First-principles data

| crystal | space group | case | theory | remark | result |
|---|---|---|---|---|---|
| Ti6PdAu | Pm-3 | Cu substituting for Pd, 1 in 4 | MS-PBEl | - | electronic density of states near the Fermi level (within about 0.4 eV) 1.148 states/eV per atom |
| Mn5Si3-type Y₅Si₃ | - | Si-site Sn (Sn_Si), 1 of 12 replaced | HSE12s | - | electronic density of states near the Fermi level (within about 0.4 eV) 0.474 states/eV per atom |
| Sc₂Rh₅P₂ | P4/mmm | - | DFT (PBEsol) | - | electronic density of states near the Fermi level (within about 0.4 eV) 0.518 states/eV per atom |
| LaCoAs₂ | I4/mmm | - | DFT (r2SCAN) | - | electronic density of states near the Fermi level (within about 0.4 eV) 0.556 states/eV per atom; spin polarisation near the Fermi level 6.50 %; maximum atom-resolved spin moment 0.881 μ_B |
| Mo₂Al₂B₇C | Fmm2 | large pair separation | DFT (PBEsol) | - | electronic density of states near the Fermi level (within about 0.4 eV) 0.278 states/eV per atom; defect–defect interaction energy (negative if attractive) -0.109 eV |
| TiCuAl₄ | I4/mmm | neutral antisite Al on the Cu sublattice (Al_Cu), calculated in a cell of 24 atoms | DFT (r2SCAN) | - | electronic density of states near the Fermi level (within about 0.4 eV) 0.652 states/eV per atom |
| In6Te3SeS4 | P1 | - | DFT (LDA) | - | electronic density of states near the Fermi level (within about 0.4 eV) 0.245 states/eV per atom |
| Zr₃Ti₃Au₂ | Pmm2 | neutral vacancy on the Zr sublattice (V_Zr) (site 2 of 2), calculated in a cell of 32 atoms | HSE12s | - | electronic density of states near the Fermi level (within about 0.4 eV) 0.725 states/eV per atom |
| MgRh2Al | P4/mmm | In substituting for Mg, 1 in 8 | optB88-vdW | - | electronic density of states near the Fermi level (within about 0.4 eV) 0.285 states/eV per atom |
| VPd₃Au₁₂ | P4/mmm | neutral antisite vanadium on the Au sublattice (site 2 of 5), calculated in a cell of 32 atoms | r²SCAN+D3(BJ) | doubtful: the average over energy may be far from the value at the Fermi level itself, and can even change the other way | electronic density of states near the Fermi level (within about 0.4 eV) 0.476 states/eV per atom |
| Y₄AsSe₃ | Cmmm | neutral Se self-interstitial (Seᵢ), calculated in a cell of 32 atoms | hybrid DFT (HSE06) | - | electronic density of states near the Fermi level (within about 0.4 eV) 0.313 states/eV per atom |
| HfPdAgAl | F4̄3m | Al-site Sn (Sn_Al), 1 of 8 replaced | vdW-DF2 | - | electronic density of states near the Fermi level (within about 0.4 eV) 0.378 states/eV per atom |
| In₄NAs₂Sb | Cm | - | DFT (r2SCAN) | - | electronic density of states near the Fermi level (within about 0.4 eV) 0.118 states/eV per atom |
| Ti₃Nb₂Al₂C₃ | R3̄m | neutral antisite Ti on the Nb sublattice (Ti_Nb), calculated in a cell of 40 atoms | HSE12s | - | electronic density of states near the Fermi level (within about 0.4 eV) 0.288 states/eV per atom |
| Au₄GeSb₃ | Pm3̄m | - | DFT (r2SCAN) | - | electronic density of states near the Fermi level (within about 0.4 eV) 0.425 states/eV per atom |
| LaIrCu | C2/m | neutral vacancy on the Ir sublattice (V_Ir), calculated in a cell of 36 atoms | optPBE-vdW | - | electronic density of states near the Fermi level (within about 0.4 eV) 0.577 states/eV per atom |
| LaY₄Se₅ | R3̄m | - | DFT (r2SCAN) | - | electronic density of states near the Fermi level (within about 0.4 eV) 0.493 states/eV per atom |
| LaCoPbGeSi | Imm2 | - | mBEEF | - | electronic density of states near the Fermi level (within about 0.4 eV) 0.385 states/eV per atom |
| TiCuAl₅ | R3m | neutral antisite Cu on the Al sublattice (Cu_Al) (site 1 of 5), calculated in a cell of 28 atoms | MS0 | - | electronic density of states near the Fermi level (within about 0.4 eV) 0.518 states/eV per atom |
| TiMoSiGe | Pmm2 | Ge-site As (As_Ge), 1 of 8 replaced | r²SCAN+SOC | - | electronic density of states near the Fermi level (within about 0.4 eV) 0.587 states/eV per atom |
| Co₂Os₂Ga | Cm | - | optPBE-vdW | - | electronic density of states near the Fermi level (within about 0.4 eV) 1.196 states/eV per atom; energy relative to the composition-weighted average of Os₄Ga and Co₄Ga in their I4/m forms -8.608 meV/atom |
| Fe2B | I4/mcm | Mg substituting for Fe, 1 in 16 | DFT (PBEsol) | - | electronic density of states near the Fermi level (within about 0.4 eV) 0.860 states/eV per atom; spin polarisation near the Fermi level -9.21 %; net spin magnetization integrated over the cell 23.49 μ_B; maximum atom-resolved spin moment 1.760 μ_B |
| MnAl | Pm-3m | Zn substituting for Mn, 1 in 16 | hybrid DFT (HSE06) | - | electronic density of states near the Fermi level (within about 0.4 eV) 0.307 states/eV per atom; spin polarisation near the Fermi level -49.99 %; net spin magnetization integrated over the cell 54.47 μ_B; maximum atom-resolved spin moment 4.026 μ_B |
| Heusler HfNi₂Al | - | - | DFT (PBEsol) | - | electronic density of states near the Fermi level (within about 0.4 eV) 0.667 states/eV per atom |
| Zr₂Nb₂C₃ | R3̄m | neutral antisite Nb on the Zr sublattice (Nb_Zr), calculated in a cell of 28 atoms | DFT (PBEsol) | - | electronic density of states near the Fermi level (within about 0.4 eV) 0.517 states/eV per atom |
| SnMoSe₄ | Cm | neutral vacancy on the Sn sublattice (V_Sn), calculated in a cell of 36 atoms | DFT (r2SCAN) | - | electronic density of states near the Fermi level (within about 0.4 eV) 0.471 states/eV per atom |
| GeSiCSn | Pmc2₁ | Sn-site Sb (Sb_Sn), 1 of 8 replaced | HISS | - | electronic density of states near the Fermi level (within about 0.4 eV) 0.093 states/eV per atom |
| CaZnIn₅ | P4/mmm | Zn-site Au (Au_Zn), 1 of 4 replaced | WC | - | electronic density of states near the Fermi level (within about 0.4 eV) 0.433 states/eV per atom |
| Ta₃Cr₈Ga | P3m1 | Cr-site Fe (Fe_Cr) (site 2 of 4), 1 of 24 replaced | hybrid DFT (HSE06) | - | electronic density of states near the Fermi level (within about 0.4 eV) 0.461 states/eV per atom |
| HfNbZn₂ | P4/mmm | Hf-site Ti (Ti_Hf), 1 of 8 replaced | hybrid DFT (HSE06) | - | electronic density of states near the Fermi level (within about 0.4 eV) 0.435 states/eV per atom |
| Ba₄Cu₃O₆Se | Im3̄m | neutral antisite Se on the Cu sublattice (Se_Cu), calculated in a cell of 28 atoms | r²SCAN+D3(BJ)-ATM | - | electronic density of states near the Fermi level (within about 0.4 eV) 0.178 states/eV per atom |
| PdTe₂ | Pnma | Te-site Se (Se_Te) (site 2 of 2), 1 of 16 replaced | hybrid DFT (HSE06) | - | electronic density of states near the Fermi level (within about 0.4 eV) 0.359 states/eV per atom |